rVV10 run on NiSe in R3̄m, #166, two-dimensional crystal, number of layers: 1 finished: energy of cleavage = 0.6 J/m²
r2SCAN+D3(BJ) run on TaWS₃Se in Pm, #6, two-dimensional crystal, 2 ML finished: energy of cleavage = 0.5 J/m²
rVV10 run on Ca₂PbI₆ in P3̄1m, #162, two-dimensional crystal, number of layers: 1 finished: energy of cleavage = 0.2 J/m²
r2SCAN+D3(BJ) run on TaS₅ in P2₁/m, #11, two-dimensional crystal, number of layers: 1 finished: energy of cleavage = 0.3 J/m²
rev-vdW-DF2 run on InSbO₃ in R3̄, #148, two-dimensional crystal, number of layers: 1 finished: energy of cleavage = 0.2 J/m²
rVV10 run on SrH₂S₂ in P3̄m1, #164, two-dimensional crystal, number of layers: 1 finished: energy of cleavage = 0.3 J/m²
r2SCAN+D3(BJ) run on Hf₂S₃Se in P3̄m1, #164, two-dimensional crystal, number of layers: 1 finished: energy of cleavage = 0.3 J/m²
rVV10 run on NiNb₂S₄Se₂ in C2/m, #12, two-dimensional crystal, number of layers: 1 finished: energy of cleavage = 0.4 J/m²
rVV10 run on AsSe₂ in C2/m, #12, two-dimensional crystal, 2 ML finished: energy of cleavage = 0.5 J/m²
PET-MAD-S 1.6+D3(BJ) (machine-learned potential) run on BSe in Fmm2, #42, two-dimensional crystal, 4 ML finished: energy of cleavage = 0.3 J/m²
r2SCAN+D3(BJ) run on ZrSnS₂Se₂ in Cm, #8, two-dimensional crystal, number of layers: 1 finished: energy of cleavage = 0.3 J/m²
r2SCAN+D3(BJ) run on ZrSeTe in P21/m, sheet, 1 layer finished: energy of cleavage = 0.3 J/m²